When the (10-10) surface of VSn [P6/mmm] (12.5 Å film) is calculated with HSE06, the E_vac − EF is 4.1 eV.

We ran r2SCAN on a (100)-oriented surface of BaMoFeP2 [I-4m2, #119] (5.8 Å film) and found that its E_vac − EF is 3.6 eV.